gaseous FeBr(CO)3, name: bromotricarbonyliron by ωB97M-V//ωB97X-D3(BJ) (remark: a ground state's spin is unsure) => change in electronic energy from doublet to quartet -0.05 eV
gaseous RuMeCl3⁺, doublet, cation of: trichloro(methyl)ruthenium by B2GP-PLYP-D3(BJ)//ωB97X-D3(BJ) => change in electronic energy from doublet to quartet 0.22 eV
gaseous CoH(chd)⁺, doublet, rearranged, cation of: (1,3-cyclohexadiene)hydridocobalt by r²SCAN-D4//ωB97X-D3(BJ) => change in electronic energy from doublet to quartet 0.37 eV
gaseous Ru(CO)⁻, doublet, anion of: carbonylruthenium by ωB97M-V//ωB97X-D3(BJ) => change in electronic energy from doublet to quartet 0.50 eV
gaseous WF4⁻, doublet, anion of: tungsten tetrafluoride by ωB97M-V//ωB97X-D3(BJ) => change in electronic energy from doublet to quartet 0.22 eV
gaseous Ru(allyl)I⁺, doublet, cation of: (allyl)iodoruthenium by B2GP-PLYP-D3(BJ)//ωB97X-D3(BJ) (remark: a ground state's spin is unsure) => change in electronic energy from doublet to quartet 0.17 eV
gaseous TaCl(OMe), name: chloro(methoxo)tantalum by B2GP-PLYP-D3(BJ)//ωB97X-D3(BJ) (remark: a ground state's spin is unsure) => change in electronic energy from doublet to quartet 0.01 eV
gaseous RhF3⁺, doublet, cation of: rhodium trifluoride by PBE0-D3(BJ)//ωB97X-D3(BJ) (remark: a ground state's spin is unsure) => change in electronic energy from doublet to quartet -0.08 eV
gaseous OsOF4⁻, doublet, anion of: tetrafluorooxoosmium by PBE0-D3(BJ)//ωB97X-D3(BJ) => change in electronic energy from doublet to quartet 0.08 eV
gaseous Rh(NH2)⁻, doublet, anion of: amidorhodium by ωB97M-V//ωB97X-D3(BJ) (remark: spin-contaminated) => change in electronic energy from doublet to quartet 0.26 eV
gaseous MoOCl(NEtMe)⁻, doublet, anion of: chloro(ethylmethylamido)oxomolybdenum by r²SCAN-D4//ωB97X-D3(BJ) => change in electronic energy from doublet to quartet 0.10 eV
gaseous MoCp(CO)(NO)⁺, doublet, cation of: carbonyl(cyclopentadienyl)(nitrosyl)molybdenum by ωB97M-V//ωB97X-D3(BJ) => change in electronic energy from doublet to quartet 0.48 eV
gaseous Hf(MeCp)(NMe2)⁻, doublet, anion of: (dimethylamido)(methylcyclopentadienyl)hafnium by r²SCAN-D4//ωB97X-D3(BJ) => change in electronic energy from doublet to quartet 0.23 eV
gaseous CrOBr2⁺, doublet, cation of: dibromooxochromium by ωB97M-V//ωB97X-D3(BJ) (remark: spin-contaminated) => change in electronic energy from doublet to quartet 0.17 eV
gaseous IrOCl⁻, doublet, anion of: chlorooxoiridium by ωB97M-V//ωB97X-D3(BJ) (remark: a ground state's spin is unsure) => change in electronic energy from doublet to quartet 0.08 eV
gaseous TaOI⁻, doublet, anion of: iodooxotantalum by PBE0-D3(BJ)//ωB97X-D3(BJ) => change in electronic energy from doublet to quartet 0.05 eV